Calculated properties

K2HgSiTe4 (I-42m), +1.5% uniaxial strain along [001]; mBJ; hole effective mass (harmonic mean over directions): 0.957 m_e
C6H2Br4 (P21/c), on the lattice of C6H2Cl4; rVV10; hole effective mass (harmonic mean over directions): 3.158 m_e
Cd3Zn2S2Te3 (Imm2); DFT-r2SCAN; hole effective mass (harmonic mean over directions): 0.290 m_e
Cs2PbTe2 (Ibam), +2.4% biaxial strain in the (001) plane; DFT-r2SCAN (remark: doubtful); hole effective mass (harmonic mean over directions): 7.650 m_e
Pb2SiS4 (Ama2); TM; hole effective mass (harmonic mean over directions): 0.954 m_e
C8H12S4 (P-1); r²SCAN+rVV10 (remark: doubtful); hole effective mass (harmonic mean over directions): 2.168 m_e
IrSbSe (P2_1/c); DFT-PBEsol (remark: doubtful: the gap is so narrow that the bands may be inverted); hole effective mass (harmonic mean over directions): 0.318 m_e
Ba2GaNbO6 (Fm-3m); DFT-PBEsol (remark: doubtful); hole effective mass (harmonic mean over directions): 1.278 m_e
LuAuO2 (R-3m); DFT-r2SCAN; hole effective mass (harmonic mean over directions): 0.522 m_e; Hill-averaged shear modulus GH: 31.51 GPa; VRH-averaged elastic modulus E: 87.61 GPa; C11: 186.7 GPa; C12: 67.64 GPa
1T-PtS2; GLLB-SC (remark: doubtful); hole effective mass (harmonic mean over directions): 0.606 m_e
Pb3Cd2S5 (I4/mmm), -1.5% biaxial strain in the (100) plane; DFT-PBEsol (remark: doubtful: the gap is so narrow that the bands may be inverted); hole effective mass (harmonic mean over directions): 0.215 m_e
C7H4Br2Se (P2_1/m); HSE06+D3(BJ) (remark: doubtful); hole effective mass (harmonic mean over directions): 3.146 m_e
C30H18 (C2/c), at 2 GPa; r²SCAN+D3(BJ); hole effective mass (harmonic mean over directions): 1.224 m_e
rhombohedral BiFeO3 (R3c), -2% biaxial strain in the (11-20) plane; DFT-PBEsol (remark: doubtful); hole effective mass (harmonic mean over directions): 3.199 m_e
WO3 (Pm-3m), at 10 GPa; MS-B86bl (remark: doubtful); hole effective mass (harmonic mean over directions): 1.646 m_e
C7H5Br2NO2 (P-1), +2% uniaxial strain along [010]; r²SCAN+rVV10; hole effective mass (harmonic mean over directions): 2.555 m_e; ΔE vs. the undeformed cell: 0.389 meV atom⁻¹; stress along the uniaxial loading direction (positive for tension): 0.530 GPa